crystal, case, method, remark, result
gas-phase reaction EtCpRh(CO)2 + N2H4 → Rh(NH2NH)(CO)2 + EtCpH, EtCpH: 1-ethylcyclopentadiene, PBE0-D3(BJ)//ωB97X-D3(BJ), the same calculation in ωB97M-V missed its lab check on transition metals' reaction enthalpies, reaction enthalpy at 298 K 90.5 kJ/mol
gas-phase protolysis Co(tmeda)Cl2 + CH3CH(CH3)OH → Co(CH3CH(CH3)O)(tmeda)Cl + HCl, tmeda: tetramethylethylenediamine, r2SCAN-D4//ωB97X-D3(BJ), the same calculation in ωB97M-V missed its lab check on transition metals' reaction enthalpies, reaction enthalpy at 298 K 81.0 kJ/mol
gas-phase protolysis Ti(CH3)2Cp2 + HCl → Ti(CH3)Cp2Cl + CH4, -, PW6B95-D3(BJ)//ωB97X-D3(BJ), the same calculation in ωB97M-V missed its lab check on transition metals' reaction enthalpies, reaction enthalpy at 298 K -193.6 kJ/mol
the gas-phase abstraction CuCl + GeH3 → Cu + GeH3Cl, -, ωB97M-V//ωB97X-D3(BJ), this method missed its lab check on transition metals' reaction enthalpies, reaction enthalpy at 298 K -37.3 kJ/mol; Gibbs energy of reaction at 100 °C and 1 bar -23.4 kJ/mol; Gibbs energy of reaction at 200 °C and 1 bar -19.7 kJ/mol; Gibbs energy of reaction at 300 °C and 1 bar -16.0 kJ/mol; Gibbs energy of reaction at 400 °C and 1 bar -12.4 kJ/mol